Simulation summary

* hexagonal Cs2GeIF5 [No. 174]: DD-r2SCANH with spin-orbit coupling bandgap difference (lowest direct − fundamental, DD-r2SCANH) 0.00 eV
* orthorhombic Ra2TiPoO6 [No. 44]: DD-r2SCANH with spin-orbit coupling bandgap difference (lowest direct − fundamental, DD-r2SCANH) 0.02 eV
* MgAlSiN3 [Cc]: DD-r2SCANH bandgap difference (lowest direct − fundamental, DD-r2SCANH) 0.30 eV
* wolframite InTaO4 [P2/c]: DD-r2SCANH with spin-orbit coupling bandgap difference (lowest direct − fundamental, DD-r2SCANH) 0.17 eV
* YCuSe2 [P3m1]: DD-r2SCANH with spin-orbit coupling bandgap difference (lowest direct − fundamental, DD-r2SCANH) 0.51 eV
* HfZrO4 [P21]: DD-r2SCANH with spin-orbit coupling bandgap difference (lowest direct − fundamental, DD-r2SCANH) 0.19 eV
* monoclinic Na3Au2O4F [No. 12]: DD-r2SCANH with spin-orbit coupling bandgap difference (lowest direct − fundamental, DD-r2SCANH) 0.30 eV
* tetragonal KTlAl2Se4 [No. 97]: DD-r2SCANH with spin-orbit coupling bandgap difference (lowest direct − fundamental, DD-r2SCANH) 0.06 eV
* tetragonal BaZnAsF [No. 129]: DD-r2SCANH with spin-orbit coupling bandgap difference (lowest direct − fundamental, DD-r2SCANH) 0.00 eV
* orthorhombic Na2CuP [No. 63]: DD-r2SCANH with spin-orbit coupling bandgap difference (lowest direct − fundamental, DD-r2SCANH) 0.19 eV
* 2H-AuAlO2: DD-r2SCANH with spin-orbit coupling bandgap difference (lowest direct − fundamental, DD-r2SCANH) 0.73 eV
* BiHgO2Br [C2/c]: DD-r2SCANH with spin-orbit coupling bandgap difference (lowest direct − fundamental, DD-r2SCANH) 0.09 eV
* AgAlTe2 [I-42d]: DD-r2SCANH with spin-orbit coupling bandgap difference (lowest direct − fundamental, DD-r2SCANH) 0.00 eV
* tetragonal Na3PSe4 [No. 114]: DD-r2SCANH with spin-orbit coupling bandgap difference (lowest direct − fundamental, DD-r2SCANH) 0.00 eV
* AgPaF6 [R-3m]: DD-r2SCANH with spin-orbit coupling bandgap difference (lowest direct − fundamental, DD-r2SCANH) 0.02 eV
* SrScAlO4 [Pnma]: DD-r2SCANH with spin-orbit coupling bandgap difference (lowest direct − fundamental, DD-r2SCANH) 0.00 eV
* tetragonal Rb2TiBr4F2 [No. 139]: DD-r2SCANH with spin-orbit coupling bandgap difference (lowest direct − fundamental, DD-r2SCANH) 0.04 eV
* tetragonal Li2ZnCl4 [No. 121]: DD-r2SCANH with spin-orbit coupling bandgap difference (lowest direct − fundamental, DD-r2SCANH) 0.00 eV
* rhombohedral Sn4SF6 [No. 146]: DD-r2SCANH with spin-orbit coupling bandgap difference (lowest direct − fundamental, DD-r2SCANH) 0.22 eV
* triclinic MgF2·5H2O [No. 2]: DD-r2SCANH bandgap difference (lowest direct − fundamental, DD-r2SCANH) 0.08 eV
* orthorhombic Lu4BiO4Br [No. 74]: DD-r2SCANH with spin-orbit coupling bandgap difference (lowest direct − fundamental, DD-r2SCANH) 0.00 eV
* tetragonal MgInGaTe4 [No. 82]: DD-r2SCANH with spin-orbit coupling bandgap difference (lowest direct − fundamental, DD-r2SCANH) 0.06 eV
* cubic MgHfF6 [No. 225]: DD-r2SCANH with spin-orbit coupling bandgap difference (lowest direct − fundamental, DD-r2SCANH) 0.00 eV
* orthorhombic Ca2Al2O5 [No. 26]: DD-r2SCANH bandgap difference (lowest direct − fundamental, DD-r2SCANH) 0.00 eV
* tetragonal BaLu2PtO5 [No. 127]: DD-r2SCANH with spin-orbit coupling bandgap difference (lowest direct − fundamental, DD-r2SCANH) 0.08 eV
* AgAuBr4 [C2/c]: DD-r2SCANH with spin-orbit coupling bandgap difference (lowest direct − fundamental, DD-r2SCANH) 0.27 eV
* monoclinic Na2H2S3O10F2 [No. 13]: DD-r2SCANH bandgap difference (lowest direct − fundamental, DD-r2SCANH) 0.27 eV
* tetragonal CsInBr3 [No. 87]: DD-r2SCANH with spin-orbit coupling bandgap difference (lowest direct − fundamental, DD-r2SCANH) 0.68 eV
* tetragonal LiLuS2 [No. 141]: DD-r2SCANH with spin-orbit coupling bandgap difference (lowest direct − fundamental, DD-r2SCANH) 0.00 eV
* orthorhombic NaAl(CO3)(OH)2 [No. 74]: DD-r2SCANH bandgap difference (lowest direct − fundamental, DD-r2SCANH) 0.23 eV
* triclinic HfMoO4(TeO3) [No. 2]: DD-r2SCANH with spin-orbit coupling bandgap difference (lowest direct − fundamental, DD-r2SCANH) 0.05 eV
* tetragonal Sr2LuSbO6 [No. 87]: DD-r2SCANH with spin-orbit coupling bandgap difference (lowest direct − fundamental, DD-r2SCANH) 0.06 eV